Calculated properties

With scalar-relativistic LDA, we obtain for an isolated pair of neutral Te and Ir atoms (lowest electronic state found, spin-unrestricted) (remark: unlike r2SCAN's) a number of excess majority-spin electrons at a distance of 2 Å of 1.
Calculations on the gas-phase EI fragmentation AsClBr + e⁻ → [AsCl]⁺ + Br + 2e⁻ with r2SCAN-D4//ωB97X-D3(BJ) (remark: not checked against measurements) yield a 0 K thermochemical limit for the reaction of 11.78 eV.
Calculations on gaseous ZrCl3(NEt2) (name: trichloro(diethylamido)zirconium) with r2SCAN-D4//ωB97X-D3(BJ) (remark: not checked against measurements) yield a VIE of 8.72 eV, an AIE of 8.12 eV, a vertical EA of 0.35 eV, an electron affinity (adiabatic) of 1.02 eV and a VDE of the anion of 1.49 eV.
Calculations on the reaction MoF* → Mo* + F* on Mo(110) precovered with 8.9 C per nm² (1.12 nm² cell) with harmonic transition-state theory on r2SCAN+rVV10//rev-vdW-DF2 (remark: the same calculation in rev-vdW-DF2 missed its lab check on clean surfaces' barriers; the surface itself rearranges; the layer rearranges into a lower form than its reference; the layer has a lower arrangement that the search missed; the barrier may be too high, as the path starts above the reactants' lowest state; the layer rearranges into a higher form than its reference, and a lower one may exist; may include a further rebuilding of the surface; the barrier may be too low, as DFT didn't follow the whole path) yield a log10 of the reverse rate constant in s⁻¹ at 300 °C, per site at unit coverages of 1.0.
Calculations on SiH4 adsorbed on bare rutile SnO2(110) (coverage 0.78 per nm², intact) with r2SCAN+rVV10 (remark: not checked against measurements; depends on the slab's thickness; at best metastable, as a reacted form is lower in r2SCAN+rVV10) yield an Ead (negative values indicate attraction to the surface) of -0.63 eV.
With r2SCAN-D4//ωB97X-D3(BJ), we obtain for gaseous Zn(NHtBu) (name: (tert-butylamido)zinc) (remark: not checked against measurements; the ion is at best metastable) an AIE of 7.38 eV.
Calculations on the reaction CH2CHC* → CHCHC* + H* on Si-terminated Mo3Si(110) with r2SCAN+rVV10//rev-vdW-DF2 (remark: not checked against measurements) yield a ΔrE for separately adsorbed species of 0.10 eV.
Calculations on the reaction [C2H3O2]* + Ru(EtCp)(NC4H4) → EtCp* + [C2H3O2]Ru(NC4H4) (Ru(EtCp)(NC4H4) = (ethylcyclopentadienyl)(pyrrolyl)ruthenium) at a full inhibitor layer of acetic acid (bound by AcOH + OH* → C2H3O2* + H2O; 3.4 per nm²) on amorphous SiO2 film surface with an areal OH density of 4.1/nm² (1.45 nm² supercell) with ωB97M-V//r2SCAN+rVV10 (remark: not checked against measurements; a higher saddle may lie on the way; from a constrained structure, not a true saddle; one patch of a glass that a learned potential made; the slab has a lower form) yield a saddle-point energy relative to the isolated reactants of 2.04 eV and an activation barrier relative to the adsorbed state of 2.89 eV.